| crystal | space group | system | theory | remark | highest optical phonon frequency at Γ [cm^-1] |
|---|---|---|---|---|---|
| Bi1 Cu1 Sr1 | P4/nmm | - | DFT-r2SCAN | without LO-TO splitting | 128 |
| C26H18Se2 | P-1 | at 0.5 GPa | rVV10 | doubtful: the cell isn't fully relaxed; without LO-TO splitting | 3139 |
| Co1 Fe1 Pt5 | R3m | - | EAM (force field) | without LO-TO splitting | 245 |
| As5 B1 Ga2 In2 | R3m | - | MACE-MPA-0 (machine-learned potential) | without LO-TO splitting | 462 |